optB88-vdW//rev-vdW-DF2 gives the reaction IrH(PF3)4(g) + 6 H2(g) + 11/3 NH3(g) → Ir(s) + 11/6 N2(g) + 4 PH3(g) + 12 HF(g) (remark: this method missed its lab check, putting depositions too far uphill) an electronic reaction energy of 10.98 eV, a reaction free energy with each gas at 1 bar (200 °C) of 4.99 eV, a reaction free energy with each gas at 1 bar (300 °C) of 3.82 eV and a reaction free energy with each gas at 1 bar (400 °C) of 2.66 eV. rev-vdW-DF2 predicts that the reaction Rh(MeCp)(chd)(g) + 6 N2H4(g) → Rh(s) + 12 HCN(g) + 27/2 H2(g) (chd: 1,3-cyclohexadiene) (remark: this method missed its lab check, putting depositions too far uphill) has an electronic reaction energy of 14.07 eV, a reaction free energy with each gas at 1 bar (200 °C) of -2.17 eV, a reaction free energy with each gas at 1 bar (300 °C) of -4.78 eV and a reaction free energy with each gas at 1 bar (400 °C) of -7.42 eV. rev-vdW-DF2 gives the reaction MoCl₄(g) + 2 Si₂H₆(g) → MoSi₂(s) + 2 SiCl₂(g) + 6 H₂(g) (remark: this method missed its lab check, putting depositions too far uphill) an electronic reaction energy of -1.96 eV, a reaction free energy with each gas at 1 bar (200 °C) of -4.80 eV, a reaction free energy with each gas at 1 bar (300 °C) of -5.32 eV and a reaction free energy with each gas at 1 bar (400 °C) of -5.85 eV. optB88-vdW//rev-vdW-DF2 gives the reaction MoO2F2(g) + 6 HCOOH(g) → Mo(s) + 6 CO2(g) + 3 H2(g) + 2 H2O(g) + 2 HF(g) (remark: this method missed its lab check, putting depositions too far uphill) an electronic reaction energy of 0.58 eV, a reaction free energy with each gas at 1 bar (200 °C) of -3.36 eV, a reaction free energy with each gas at 1 bar (300 °C) of -4.05 eV and a reaction free energy with each gas at 1 bar (400 °C) of -4.75 eV. RPBE//rev-vdW-DF2 gives the reaction Ru(Me-amd)2(CO)2(g) + 2 BH3(g) → Ru(s) + 2 BH2N(C(CH3)(NCH3))(CH3)(g) + 2 CO(g) + H2(g) (Me-amd: N,N'-dimethylacetamidinate) (remark: this method missed its lab check, putting depositions too far uphill) an electronic reaction energy of -1.71 eV, a reaction free energy with each gas at 1 bar (200 °C) of -3.06 eV, a reaction free energy with each gas at 1 bar (300 °C) of -3.33 eV and a reaction free energy with each gas at 1 bar (400 °C) of -3.58 eV. rev-vdW-DF2 gives the reaction 1/2 [Al(N(CH3)2)3]2(g) + RhCp(CO)2(g) → RhAl(s) + CpH(g) + 3 CH3NCH2(g) + 2 CO(g) + H2(g) (remark: this method missed its lab check, putting depositions too far uphill) an electronic reaction energy of 4.50 eV, a reaction free energy with each gas at 1 bar (200 °C) of -0.12 eV, a reaction free energy with each gas at 1 bar (300 °C) of -0.96 eV and a reaction free energy with each gas at 1 bar (400 °C) of -1.79 eV. r2SCAN+rVV10//rev-vdW-DF2 predicts that the reaction TiF4(g) + 8 SiHCl3(g) → TiSi2(s) + 4 SiCl4(g) + 2 SiF2(g) + 8 HCl(g) (remark: this method missed its lab check, putting depositions too far uphill) has an electronic reaction energy of 9.19 eV, a reaction free energy with each gas at 1 bar (200 °C) of 6.07 eV, a reaction free energy with each gas at 1 bar (300 °C) of 5.46 eV and a reaction free energy with each gas at 1 bar (400 °C) of 4.86 eV. RPBE//rev-vdW-DF2 predicts that the reaction Ni(CH2CHCH2)Cp(g) + 2 SiH4(g) → NiSi2(s) + 4 C2H2(g) + 5 H2(g) (remark: this method missed its lab check, putting depositions too far uphill) has an electronic reaction energy of 6.56 eV, a reaction free energy with each gas at 1 bar (200 °C) of 2.03 eV, a reaction free energy with each gas at 1 bar (300 °C) of 1.21 eV and a reaction free energy with each gas at 1 bar (400 °C) of 0.38 eV. optB88-vdW//rev-vdW-DF2 predicts that W(CH₃)₆(g) + 8/3 Si₃H₈(g) → WSi₂(s) + 6 SiH₃CH₃(g) + 5/3 H₂(g) (remark: this method missed its lab check, putting depositions too far uphill) has an electronic reaction energy of -7.00 eV, a reaction free energy with each gas at 1 bar (200 °C) of -9.14 eV, a reaction free energy with each gas at 1 bar (300 °C) of -9.56 eV and a reaction free energy with each gas at 1 bar (400 °C) of -9.97 eV.